Computed values

| crystal | symmetry | theory | volume [Å³/atom] |
|---|---|---|---|
| ordered ZnS0.5Se0.5 | R3m | DFT-LDA | 20.2 |